{"formula": "Ga2Al2NP3", "sg": "P3m1", "case": "+1.5% uniaxial strain along [0001]", "xc": "HSE06 hybrid DFT", "length of lattice vector a [Å]": 3.661, "unit-cell parameter c [Å]": 12.31, "D_calc [g/cm³]": 3.488, "average nearest-neighbor distance ⟨d_NN⟩ [Å]": 2.200, "smallest first-neighbour distance of phosphorus [Å]": 2.298, "longest P bond length in the first coordination shell [Å]": 2.390}
{"formula": "MgCd2Hg2Te5", "sg": "Imm2", "case": "+4.5% biaxial strain in the (001) plane", "xc": "r2SCAN meta-GGA", "volume [Å3/atom]": 36}
{"formula": "B2Al5P7", "sg": "#160", "case": "under an applied pressure of 2 GPa", "xc": "DFT-LDA", "calculated E_g^dir [eV]": 1.229}
{"formula": "VCr7", "sg": "#139", "xc": "DFT (PBEsol)", "average DOS within approximately ±0.2 eV of the Fermi level [states/eV per atom]": 0.599, "modulus of rigidity (Hill average) [GPa]": 126.0, "Hill Young's modulus E_H [GPa]": 327.5, "elastic modulus C11 [GPa]": 429.7, "elastic modulus C12 [GPa]": 241.0, "elastic modulus C13 [GPa]": 147.6}